Simulation summary

the gas-phase abstraction Ti(CH3)Cl3 + O → Ti(CH2)Cl3 + OH
functional: ωB97X-D3(BJ)
Hirshfeld charge on the Ti in the first product: 0.43 e
O-H distance (new bond in the second product): 0.98 Å
O-H Mayer bond order (new bond in the second product): 0.99
Hirshfeld charge on the O in the second product: -0.17 e